Calculated properties

- PbCaF6 (R-3, #148): DFT-r2SCAN highest Γ-point phonon frequency without LO–TO splitting 551 cm⁻¹, Raman shift of the strongest line from 120 to 400 cm⁻¹ 226 cm⁻¹, dS/dΩ of the strongest Raman line within 120–400 cm⁻¹ 32.3 10⁻⁹ per cm and steradian, combined scattering efficiency of all Raman peaks from 120 to 400 cm⁻¹ (longitudinal optical phonons omitted) 68.7 10⁻⁹ per cm and steradian, integrated intensity of the strongest Raman peak between 120 and 400 cm⁻¹ relative to the whole spectrum 16 %
- Pd3K2Cs4C6 (P31m, #157): DFT-r2SCAN enthalpy of formation -0.04 eV atom⁻¹
- Pd5GaBi (P4/mmm): anisotropic Eliashberg theory in PBEsol superconducting transition temperature from anisotropic Eliashberg theory 0.0 K
- MgGa2N2 (P63/mmc): DFT-HSE06 theoretical E_gap 2.56 eV
- MnSbS2Br (C2/m, #12): r2SCAN+rVV10 enthalpy of formation -0.78 eV atom⁻¹
- Zn2Cu4Pt (Immm, #71): DFT-r2SCAN magnetization M 0.00 μB per atom
- Nb4Ag3KO12 (Pm, #6): DFT-HSE06 theoretical E_gap 3.24 eV
- GaNb4ScSi3 (P-1, #2): a learned potential, at 300 K with vibrations, on a structure that the potential relaxed and DFT didn't finite-temperature volume V at 300 K (MLIP, vibrations included) 16.44 A^3/atom